Computed values

We ran DFT (r2SCAN) on La2FeGa6 (space group Fm-3m) and found that its occupation n_5d per La atom is 2.4, its centre of gravity of the occupied La 5d states with respect to the Fermi energy is -2.63 eV, its occupation n_4f per La atom is 0.2, its centre of gravity of the occupied La 4f states with respect to the Fermi energy is -1.61 eV, its occupation n_3d per Fe atom is 6.6 and its centre of gravity of the occupied Fe 3d states with respect to the Fermi energy is -3.05 eV.